Computed values

[r2SCAN meta-GGA] Fe3Al [Fm-3m, no. 225] (remark: doubtful): orbital moment m_orb of the most strongly magnetic element = 0.062 Bohr magnetons
[DFT-LDA] ScMnGe [P4/nmm, no. 129]: orbital moment m_orb of the most strongly magnetic element = 0.023 Bohr magnetons, νH = 0.289, longitudinal sound velocity vl (polycrystalline) = 5.735 km s⁻¹, transverse acoustic velocity vT in polycrystalline form = 3.123 km s⁻¹, elastic Debye temperature θD = 416.2 K
[DFT-LDA] TiRhCoCu [Pmmm]: orbital moment m_orb of the most strongly magnetic element = 0.060 Bohr magnetons
[DFT-LDA] Ti2Mn2Co2GaAl [P-4m2]: orbital moment m_orb of the most strongly magnetic element = 0.045 Bohr magnetons, νH = 0.286, longitudinal sound velocity vl (polycrystalline) = 6.923 km s⁻¹, transverse acoustic velocity vT in polycrystalline form = 3.788 km s⁻¹, elastic Debye temperature θD = 553.7 K
[GGA-PBEsol] WRuCoAl [Pmmm, no. 47]: orbital moment m_orb of the most strongly magnetic element = 0.113 Bohr magnetons, νH = 0.330, longitudinal sound velocity vl (polycrystalline) = 5.754 km s⁻¹, transverse acoustic velocity vT in polycrystalline form = 2.901 km s⁻¹, elastic Debye temperature θD = 408.1 K
[rVV10] V5MnFe4 [P4/mmm, no. 123]: orbital moment m_orb of the most strongly magnetic element = 0.019 Bohr magnetons, νH = 0.342, longitudinal sound velocity vl (polycrystalline) = 6.571 km s⁻¹, transverse acoustic velocity vT in polycrystalline form = 3.223 km s⁻¹, elastic Debye temperature θD = 470.1 K
[GGA-PBEsol] Cr3Ge [Fm-3m, no. 225]: orbital moment m_orb of the most strongly magnetic element = 0.001 Bohr magnetons
[WC] InMnRh2 [P4/mmm, no. 123]: orbital moment m_orb of the most strongly magnetic element = 0.033 Bohr magnetons
[rVV10] HfCr4Al3 [P4/mmm, no. 123]: orbital moment m_orb of the most strongly magnetic element = -0.033 Bohr magnetons, νH = 0.236, longitudinal sound velocity vl (polycrystalline) = 6.105 km s⁻¹, transverse acoustic velocity vT in polycrystalline form = 3.588 km s⁻¹, elastic Debye temperature θD = 481.6 K
[GGA-PBEsol] NbCo3 [I4/mmm, no. 139], at p = 3 GPa: orbital moment m_orb of the most strongly magnetic element = 0.032 Bohr magnetons
[r²SCAN+rVV10] IrNi4 [I4/mmm] (remark: doubtful): orbital moment m_orb of the most strongly magnetic element = 0.055 Bohr magnetons